{"formula": "HfSnO4", "sg": "Cmmm", "case": "at 6 GPa", "xc": "HSE", "theoretical Eg (direct) [eV]": 4.383}
{"formula": "CsKCu2Cd2S4", "sg": "Cmm2", "xc": "PET-OMAD-S (machine-learned potential)", "cell volume per atom [Å^3/atom]": 24.9}
{"formula": "AgRhMo2", "sg": "Pmmm", "xc": "r²SCAN", "lowest optical phonon frequency at Γ (imaginary shown as negative) [cm⁻¹]": 101.1}
{"formula": "ordered Ca2AsBr0.5I0.5", "sg": "R-3m", "xc": "GGA-PBEsol", "elastic stiffness coefficient c13 [GPa]": 19.61, "elastic stiffness coefficient c33 [GPa]": 51.31, "elastic stiffness coefficient c44 [GPa]": 19.11, "VRH Poisson's ratio": 0.246, "speed of sound (longitudinal, polycrystalline) [km s⁻¹]": 4.079, "shear sound speed (polycrystalline) [km s⁻¹]": 2.369}
{"formula": "RhMnTe", "sg": "F-43m", "xc": "TM", "ΔHf [eV atom⁻¹]": -0.24}
{"formula": "ordered In0.2Ga0.8P0.6As0.4", "sg": "R3m", "case": "at 1.5 gigapascals", "xc": "SevenNet-0 (machine-learned potential)", "remark": "without LO-TO splitting", "ω_max(Γ) [cm⁻¹]": 351}
{"formula": "Ga2Fe2YC", "sg": "P4/mmm", "case": "-1.5% (001) biaxial strain", "xc": "SOGGA", "cell volume per atom [Å^3/atom]": 12.9}
{"formula": "W3Ge", "sg": "Pm-3n", "xc": "GGA-PBEsol", "mean density of states in a window of roughly ±0.2 eV centred on EF [states/eV per atom]": 0.466}
{"formula": "RhSrO6I", "sg": "P312", "xc": "MACE-MPA-0+D3(BJ) (machine-learned potential)", "ΔHf [eV atom⁻¹]": -1.46}
{"formula": "AlB2As3", "sg": "P3m1", "xc": "GGA-PBEsol", "cell volume per atom [Å^3/atom]": 16.4}
{"formula": "BeMgGe2P4", "sg": "I-4", "xc": "r²SCAN", "remark": "doubtful", "effective mass of electrons [m0]": 0.50}
{"formula": "InRhIrZr", "sg": "I-4m2", "xc": "rSCAN", "mean density of states in a window of roughly ±0.2 eV centred on EF [states/eV per atom]": 0.260, "average band velocity magnitude at EF [10⁵ m/s]": 7.333}